First-principles data

r2SCAN+rVV10 gives BC₂Sr (#12) a net magnetic moment of 0.0 μB per atom. r2SCAN+rVV10 predicts that GeInSb (#143) has a net magnetic moment of 0.0 μB per atom. r²SCAN gives Mg₃O₈V₂ (#64) a net magnetic moment of 0.0 μB per atom. r²SCAN gives Ga₃N₂ (#164) a net magnetic moment of 0.0 μB per atom. r2SCAN+U gives GeNiO₅Pt (#9) (remark: the magnetic order is undecided) a net magnetic moment of 0.0 μB per atom. r2SCAN+rVV10 predicts that As₄CoFeRhSb (#1) has a net magnetic moment of 0.0 μB per atom. r²SCAN predicts that BLi₂NO (#59) has a net magnetic moment of 0.0 μB per atom. r²SCAN gives MoNbTi₂ (#225) a net magnetic moment of 0.0 μB per atom. r2SCAN+rVV10 gives PtWCl6 (P-1) (remark: the magnetic order is undecided) a net magnetic moment of 0.0 μB per atom. r2SCAN+rVV10 predicts that O₈Se₄Te₂Zn₆ (#4) has a net magnetic moment of 0.0 μB per atom. r2SCAN+rVV10 gives Ti3S4F (P1) (remark: the magnetic order is undecided) a net magnetic moment of 0.1 μB per atom. r²SCAN predicts that CPt₃ (#62) has a net magnetic moment of 0.0 μB per atom. r2SCAN+U predicts that B₃O₆Sc (#194) has a net magnetic moment of 0.0 μB per atom. r2SCAN+rVV10 gives As₄K₄Mn₂Ti (#121) a net magnetic moment of 0.0 μB per atom. r²SCAN predicts that Al₃Co₄Fe (#123) (remark: the magnetic order is undecided) has a net magnetic moment of 0.7 μB per atom. HSEsol predicts that BaS₂ (#15) has a net magnetic moment of 0.0 μB per atom. r2SCAN+U gives Fe₂HfO₅ (#2) a net magnetic moment of 0.0 μB per atom. r2SCAN+rVV10 gives Sc2SnSiSe6 (R3) a net magnetic moment of 0.0 μB per atom. r2SCAN+rVV10 predicts that Ga2SiS5 (Pc) has a net magnetic moment of 0.0 μB per atom. r²SCAN predicts that Ce₃ErEuN₅ (#166) (remark: 4f moments left out; the magnetic order is undecided) has a net magnetic moment of 0.8 μB per atom. r2SCAN+U predicts that CoCuFeNiO₄ (#13) has a net magnetic moment of 0.0 μB per atom. r2SCAN+U predicts that Co2VO5 (C2/c) has a net magnetic moment of 0.0 μB per atom. r2SCAN+rVV10 predicts that SeTe₂V₃ (#194) has a net magnetic moment of 0.0 μB per atom. r2SCAN+rVV10 gives BaC (Amm2) a net magnetic moment of 0.0 μB per atom.